Compound	Space group	Case	Functional	Ionization potential [eV]
ZrSSe	Pmn21	sheet, 1 layer	DFT-LDA	6.11